Simulation summary

LAK on r²SCAN geometries run on amorphous Ga-Zn oxide (Ga:Zn = 1:1), H atom (neighbours Zn at 1.67 Å (which has 3 O), Zn at 1.68 Å (3 O); nearest O at 2.52 and 2.65 Å) at an O vacancy holding one H (charge 0; as H on metal; the missing O was bonded to 1 Ga and 3 Zn; nearest metals Zn at 1.7 Å, Zn at 2.0 Å, Ga at 2.2 Å, Zn at 2.7 Å and Zn at 3.0 Å) (remark: not checked against measurements; a learned potential made the glass; it may ionize in a larger cell; this form is never the stable one in HSE06) finished: isotropic part of the ¹H hyperfine tensor = 25.2 MHz, A_min(¹H) (hyperfine principal value of smallest magnitude) = 23.7 MHz, ¹H hyperfine interaction along the principal axis of second-strongest coupling = 23.9 MHz, A_max(¹H) (hyperfine principal value of largest magnitude) = 27.9 MHz